DFT results

According to rev-vdW-DF2, the dissociation of adsorbed CHNH into adsorbed CNH and H on the Al/Rh-terminated RhAl(110) surface (remark: this method missed its lab check) has a barrier height from the adsorbed reactant to the transition state of 1.20 eV.

At the r2SCAN+rVV10//rev-vdW-DF2 level, the decomposition of surface-bound CH$_{3}$CH(CH)NC(CH$_{3}$)NCH(CH$_{2}$)CH$_{3}$ to surface-bound CH$_{3}$CH(CH)NC(CH$_{3}$)NCH(CH)CH$_{3}$ and hydrogen adatom on Co(0001) (remark: the same calculation in rev-vdW-DF2 missed its lab check; its magnetic state may differ from rev-vdW-DF2's) shows a barrier height from the adsorbed reactant to the transition state of 0.76 eV.

According to RPBE//rev-vdW-DF2, the dissociation of adsorbed AlH(CH$_{3}$) into adsorbed Al(CH$_{3}$) and H on the Al/Ni-terminated NiAl(110) surface has a barrier height from the adsorbed reactant to the transition state of 0.10 eV.

At the optB88-vdW//rev-vdW-DF2 level, the decomposition of surface-bound BH$_{2}$ to surface-bound BH and hydrogen adatom on Ru(10-11) (remark: the same calculation in rev-vdW-DF2 missed its lab check) shows a barrier height from the adsorbed reactant to the transition state of 0.05 eV.

At the r2SCAN+rVV10//rev-vdW-DF2 level, the dissociation step *CH$_{3}$OH → *CH$_{3}$ + *OH on the (211) facet of Ir (remark: the same calculation in rev-vdW-DF2 missed its lab check) shows a barrier height from the adsorbed reactant to the transition state of 1.60 eV and a transition-state energy referenced to the vapor-phase reactant of 0.49 eV.

At the RPBE//rev-vdW-DF2 level, SiI$_{4}$* → SiI$_{3}$* + I* on the Si-terminated NiSi$_{2}$(111) surface (remark: an adsorbate has partly split; the reactant is unbound in this method, so this means little; the top lies below the separated reactants or products) shows a barrier height from the adsorbed reactant to the transition state of -0.05 eV.

According to optB88-vdW//rev-vdW-DF2, the reaction CO* → C* + O* on Si-terminated MnP-type RhSi(011) (axes b < a < c) (remark: the same calculation in rev-vdW-DF2 missed its lab check; a much lower path may exist) has a barrier height from the adsorbed reactant to the transition state of 2.41 eV and a transition-state energy referenced to the vapor-phase reactant of 1.18 eV.

According to r2SCAN+rVV10//rev-vdW-DF2, the reaction cyclo[C(CH)CHCHCHCH]* → cyclo[C(C)CHCHCHCH]* + H* on Rh(211) (remark: the same calculation in rev-vdW-DF2 missed its lab check; the slab's lower magnetic state isn't used) has a barrier height from the adsorbed reactant to the transition state of 0.21 eV.